Calculated properties

HSE06+D3(BJ) gives RuBi4Br2 [I4/m, no. 87] (biaxially strained by +1% in the (110) plane) (remark: doubtful: the cells may differ in a second way, such as a distortion that only some of them made, so their differences needn't come from the stated change) a calculated band gap of 1.10 eV.
HSE gives La3RuSn [Pm-3m, no. 221] (external pressure of 1 GPa) a calculated band gap of 0.00 eV.
HSE predicts that GeTiS2Te2 [P-3m1, no. 164] has a calculated band gap of 0.00 eV.
HSE06+D3 gives PbFCl-type bismuth oxybromide (biaxially strained by -4.5% in the (001) plane) a calculated band gap of 3.64 eV. In the lab, unstrained BiOBr (matlockite (PbFCl type), P4/nmm) shows a band gap of 2.8 eV (approximate).
M05-2X predicts that C7H5Br2NO2 [P-1] (+1% uniaxial strain along [010]) has a calculated band gap of 6.41 eV.
GGA-PBEsol gives AlBiO3 [C2/m, no. 12] (lattice parameters set to ScBiO3 values) a calculated band gap of 2.60 eV.
HSE predicts that Ga3Al2N4Sb [Cm, no. 8] has a calculated band gap of 0.00 eV.
SCAN+rVV10 predicts that BiAs2Te3 [P-3m1, no. 164] has a calculated band gap of 0.00 eV.
r²SCAN gives ordered CuGaSe0.5Te1.5 [Amm2, no. 38] a calculated band gap of 0.00 eV.
HSE gives LaCo2Zn2 [I4/mmm, no. 139] a calculated band gap of 0.00 eV.
HSE gives Zr5Mo2 [I4/mmm] a calculated band gap of 0.00 eV.
GGA-PBEsol gives Pd2Pt7AuAg [Cm] (-0.5% biaxial strain in the (010) plane) a calculated band gap of 0.00 eV.
GGA-PBEsol gives MgCd2Sc6Al3 [C2/m, no. 12] (lattice parameters set to MgCd2Sc6In3 values) a calculated band gap of 0.00 eV.
PBE0 gives Li2YScSe4 [P2/m, no. 10] a calculated band gap of 2.80 eV.
HSE predicts that CaGa4O7 [C2/c, no. 15] has a calculated band gap of 4.44 eV.
GGA-PBEsol predicts that LaTiPt2Ge2 [P-3m1] (on the lattice of LaTiNi2Ge2) has a calculated band gap of 0.00 eV.